DFT (PBEsol) predicts that the band of the antisymmetric deformation of CH3 bonded to Si (6 modes per cell) at the reacting site after the step SiMe3Cl → SiMe3* + Cl* on bare buckled-dimer Si(100)-p(2×2) surface (1.2 nm² per periodic cell) (remark: the product may have lower forms) has an intensity-weighted average harmonic wavenumber of 1371 cm^-1.
DFT (PBEsol) predicts that the band of the umbrella of CH3 bonded to O (mixed with the antisymmetric deformation of CH3 bonded to O; 8 modes per cell) on OCH3-terminated α-cristobalite SiO2(101) (4.9 OCH3/nm²) (1.6 nm² per periodic cell) (remark: such values missed their lab check in r2SCAN+rVV10) has an intensity-weighted average harmonic wavenumber of 1409 cm^-1.